Simulation summary

TiW (space group Pm-3m)
functional: EAM (force field)
mixing energy relative to W and Ti in the Im-3m structure: 256.5 meV atom⁻¹